DFT results

Formula; System; Theory; Remark; Intensity-weighted average harmonic wavenumber [cm-1]
amorphous SiO₂ surface model (OH coverage = 4.1 nm⁻²); "band of the antisymmetric C-H stretch of CH3 bonded to C (2 modes per cell) at the reacting site before the step O-H* + O-Ru(EtCp)* → (O)2Ru* + EtCpH (earlier: Ru(EtCp)(dmpd) binds at O-H and loses dmpd as Hdmpd; dmpd = 2,4-dimethylpentadienyl), 1.5 nm² cell"; rev-vdW-DF2; "such values missed their lab check in r2SCAN+rVV10; one small patch, and a learned potential made the glass"; 3010